Calculated properties

Compound, Symmetry, Functional, Result
trigonal As2KRbZn2, "P-3m1, No. 164", r²SCAN+rVV10 shifted to the HSE06 gap, no(589 nm) 3.31; refractive index along the c axis at 589 nm 2.37
Mg2TeS4, Fdd2, r²SCAN shifted to the HSE06 gap, "refractive index along the a axis at 589 nm 4.46; n (E ∥ b, λ = 589 nm) 4.62; refractive index along the c axis at 589 nm 3.33"